Calculated properties

crystal  symmetry  case  theory  remark  result
α-Al2O3  -  lanthanum at the aluminum position complexed with germanium at the aluminum position (LaAl–GeAl), charge +2, spin 1/2, about C1 symmetry, nucleus: O with 4 Al at 1.84 to 1.98 Å, 2.74 Å from the atom with the most spin  DFT-HSE06  -  net p spin on the atom (in its PAW sphere) 0.023 electrons
AlN(0001)-(2×2) with N_ad atoms on an otherwise H-covered surface  -  reaction C2H5* + H* → C2H6(g) (recombinative desorption) at an adatom and the nearest rest atom (N-C2H5 and Al-H), A = 1.00 nm² per surface cell  r2SCAN+rVV10  this method missed its lab check on barriers; a lower path may exist  activation barrier 3.81 eV; reverse barrier (from the adsorbed products) 2.38 eV
diamond cubic Si  Fd-3m  Au on Si's site next to interstitial vanadium (V, which isn't a vacancy), charge 0, spin 1, about C3v symmetry, nucleus: Si with 4 Si at 2.36 to 2.42 Å and 1 V at 2.74 Å, 2.74 Å from the atom with the most spin, mean of 3 alike  DFT-HSE06  the isotropic part lacks core polarization  principal ²⁹Si hyperfine value (smallest in size) -4.38 MHz; principal ²⁹Si hyperfine value (middle in size) 7.92 MHz; principal ²⁹Si hyperfine value (largest in size) 8.82 MHz
H-terminated Ge(111) (one H per surface Ge atom)  -  etch step (*Ge)2GeF2 + HCl(g) → (*Ge)GeClF2 + *GeH (HCl breaking the Ge-Ge back bond; once the site has reacted with 1 HF), simulation cell of 1.25 nm²  r2SCAN+rVV10  its k-points omit Γ, so the gap may be too wide  highest occupied level of the slab (before the step, relative to vacuum) -5.20 eV; lowest unoccupied level of the slab (before the step, relative to vacuum) -3.65 eV
CrF3(01-12) surface at its five-coordinated site  -  reaction Cr* + 3 F* + 2 HCl(g) → Cr vacancy + CrFCl2(g) + 2 HF(g) at a top Cr atom (originally bonded to 5 F), surface area of 1.27 nm² per cell  rev-vdW-DF2//r2SCAN+rVV10  r2SCAN+rVV10 missed its lab check on which materials etch; includes a rearrangement of the surface; its electronic state is in doubt  overall reaction energy per atom removed 4.57 eV
amorphous In-Ga oxide (In:Ga = 1:1)  -  O atom (bonded to 1 In and 2 Ga; 2.88 Å from the defect) at an O vacancy (charge +2; the missing O was bonded to 1 In and 2 Ga; nearest metals Ga at 1.8 Å, In at 1.9 Å, Ga at 2.9 Å, Ga at 3.2 Å and In at 3.7 Å)  DFT-r2SCAN  such values missed their lab check; a learned potential made the glass  quadrupole coupling C_Q of ¹⁷O 5.57 MHz; field-gradient asymmetry η 0.20
the gas-phase dissociation ScCp2Br⁺ → ScCpBr + Cp⁺  -  -  ωB97M-V//ωB97X-D3(BJ)  not checked against measurements  dissociation energy at 0 K 4.32 eV
rutile TiO2  P42/mnm  Rh on Ti's site, net spin 1 μB at charge 0 and 0 μB at charge -1  DFT-r2SCAN  depends on the cell's size; this method missed its lab check  transition level above valence band (0/-1) 0.72 eV; transition level below conduction band (0/-1) 1.49 eV
Zn4SeS3  P-43m  interstitial Ti, an ordered alloy  DD-RSH-CAM  -  distance from the Ti atom to its nearest neighbour, S (charge +3) 2.57 Å; distance from the Ti atom to its nearest neighbour, S (charge +2) 2.62 Å; distance from the Ti atom to its nearest neighbour, Zn (charge +1) 2.64 Å
Si0.5Ge0.5(100)-(2×1) slab whose dimer atoms each carry one Cl  -  Al atom (in C2H6Al; bonded to 2 C, and to 2 Cl of the surface) of reacted AlMe3 (split into C2H6AlCl (with Cl from the slab, on Cl) and CH3 (on Si)), θ = 0.82 nm⁻²  r2SCAN ΔSCF on r2SCAN+rVV10 geometries  its lab check passed, but had no case like this; one random arrangement of the alloy; its calibration, in a metal, may not carry over; other products may be lower  core-level Al 2p3/2 binding energy (from the vacuum level of the adsorbate-free surface, calibrated to one measured line) 78.94 eV
a-Ga-Zn-O (cation ratio Ga:Zn = 2:1)  -  O atom (bonded to 3 Ga; 2.98 Å from the defect) at interstitial H (charge +1; as a hydroxyl; nearest metals Ga at 2.3 Å, Ga at 2.6 Å, Ga at 2.7 Å, Ga at 3.1 Å and Ga at 3.3 Å)  DFT-r2SCAN  such values missed their lab check; a learned potential made the glass; includes a lasting rearrangement of the glass  quadrupole coupling C_Q of ¹⁷O 6.11 MHz; field-gradient asymmetry η 0.15
SiHN(CH3)2* → N(CH3)2* + SiH* on the Sc/Si-terminated ScSi(010) surface (lattice parameters c < a < b)  -  -  harmonic transition-state theory on r2SCAN+rVV10//rev-vdW-DF2  the same calculation in rev-vdW-DF2 missed its lab check on barriers  log10 of the forward rate constant in s⁻¹ (200 °C) 9.9; log10 of the forward rate constant in s⁻¹ (300 °C) 10.6; log10 of the forward rate constant in s⁻¹ (400 °C) 11.0; log10 of the backward rate constant in s⁻¹ (300 °C, per site at unit coverages) 5.3
protolytic elimination of CH4 from In(CH3)2F + HF to form In(CH3)F2 in the gas phase  -  -  ωB97M-V//ωB97X-D3(BJ)  -  reaction enthalpy at 298 K -78.6 kJ/mol; Gibbs energy of reaction at 100 °C and 1 bar -76.7 kJ/mol; Gibbs energy of reaction at 200 °C and 1 bar -76.2 kJ/mol; Gibbs energy of reaction at 300 °C and 1 bar -75.5 kJ/mol; Gibbs energy of reaction at 400 °C and 1 bar -74.7 kJ/mol
polar orthorhombic (Pca21) ZrO2 with N on 3.12% of the anion sites and compensating vacancies on 1.56% of the O sites  -  (111) film at -2% biaxial strain, Zr32O61N2 cell, uniform polarization reversal with oxygen crossing the cation planes, through Pbcm  r2SCAN+rVV10  -  volume per cation site (at the transition state) 32.75 Å³; calculated band gap (at the transition state) 3.06 eV
o-HfO2  Pca2_1  lanthanum at the hafnium position (LaHf), charge 0, spin 1/2, about C1 symmetry, nucleus: O with 1 O at 2.08 Å, 2 Hf at 2.09 to 2.10 Å and 1 La at 2.32 Å, with the most spin  DFT-HSE06  a lower, rearranged state exists; the electron may be partly the host's own  net p spin on the atom (in its PAW sphere) 0.459 electrons
gaseous SnMe2F  -  name: fluorodimethyltin  binary-encounter-Bethe (BEB) theory on G0W0 levels//ωB97X-D3(BJ)  not checked against measurements  total electron-impact ionization cross section at 10 eV 0.211 Å²; total electron-impact ionization cross section at 12 eV 0.625 Å²; total electron-impact ionization cross section at 15 eV 1.60 Å²; total electron-impact ionization cross section at 20 eV 4.28 Å²; total electron-impact ionization cross section at 30 eV 7.97 Å²; total electron-impact ionization cross section at 50 eV 10.9 Å²